First-principles data

| Compound | Space group | Case | Functional | Remark | Result |
|---|---|---|---|---|---|
| amorphous carbon hydrogenated to 36 at.% H (model composition C96H54) | - | one Ar atom, at one cell's bottleneck, centred 1.6 Å from the nearest atom of the undisturbed glass, closest contact Ar to H 2.04 Å, at the transition state | r²SCAN+rVV10 | the glass is a bond-switching model | harmonic wavenumber of the guest with the glass held still (highest mode) 280 cm-1; harmonic wavenumber of the guest with the glass held still (2nd highest mode) 250 cm-1 |
| H adatom on Ru(0001) precovered with 5.0 H atoms per nm² | - | 1.59 nm² cell | rev-vdW-DF2 | this method missed its lab check on clean surfaces; the clean surface's cell may differ in width | change in adsorption energy from the clean surface (positive if weaker) 0.04 eV |
| W native oxide, modeled as a-WO3 with 4.1 OH/nm² | - | reaction [C4H12NSi]H* + Ru(EtCp)2 → [C4H12NSi]Ru(EtCp)* + EtCpH (Ru(EtCp)2 = bis(ethylcyclopentadienyl)ruthenium) at a full inhibitor layer of bis(dimethylamino)dimethylsilane (bound by SiMe2(NMe2)2 + 2 H* → SiC4H13N* + C2H7N; 2.0 per nm²), less one molecule per cell,, 1.46 nm² cell, gas at 10 Pa | transition-state theory on HSE06-D3(BJ)//r²SCAN+rVV10 | not checked against measurements; a structure isn't fully relaxed; one patch of a glass that a learned potential made; with estimated vibrations | log10 of the net rate per site in s⁻¹, ignoring competing reactions (150 °C) -32.7; log10 of the net rate per site in s⁻¹, ignoring competing reactions (250 °C) -26.7; log10 of the net rate per site in s⁻¹, ignoring competing reactions (350 °C) -22.6 |
| subsurface B_i in Mo(110) | - | 1.8 B atoms/nm², most stable site 2.15 to 4.3 Å deep | BEEF-vdW on rescaled rev-vdW-DF2 geometries | the same calculation in rev-vdW-DF2 missed its lab check on pure metals | absorption energy (B taken from gaseous BH3 minus 3/2 H2, negative if exothermic) 0.55 eV; energy relative to B on the surface 1.31 eV |
| non-crystalline Na2Si2O5 | - | reaction Na-O + H2O → Na-OH + H-O of one molecule with one Na-O bond, at one 2.2 Å bond picked as typical, with the attacked Na bonded to 6 O, and the leaving O to 1 Si and 3 Na at angles of 93°, 103° and 124° to the bond, at the transition state | r²SCAN+rVV10 | a learned potential made the glass; other bonds change too; the attacked bond doesn't fully break | Bader charge of the attacked Na 0.88 e; Bader charge of the leaving O -1.46 e; Bader charge of the molecule's O -1.40 e; Bader charge of the transferred H 0.60 e |
| cobalt disilicide | Fm-3m | fluorite-type structure, under a constant hydrostatic pressure of 4 GPa, in shear on (001) along [110], other stresses relaxed, stress and strain counted from the hydrostatic state | RPBE | not checked against measurements; in r2SCAN an instability sets in before the peak | ideal shear strength (first peak of the true stress) 24.1 GPa; engineering shear strain at the peak stress 35 % |
| aqueous [Co(NH3)6]²⁺ | - | octahedral, quartet | B3LYP-D4/C-PCM with no outer waters | - | highest harmonic wavenumber 3569 cm-1 |
| tin dioxide | P4_2/mnm | slip along [100] on the (001) plane, between atomic planes 1.60 Å apart | PBEsol on r²SCAN geometries | not checked against measurements | unstable stacking fault energy (also relaxed sideways) 4007 mJ/m² |